Computed values

Compound	Space group	Functional	Lowest ω_opt(Γ) (< 0 if imaginary) [cm⁻¹]
Be1 S2 Se1 Zn2	P3m1	PET-OMat-S+D3(BJ) (machine-learned potential)	57.78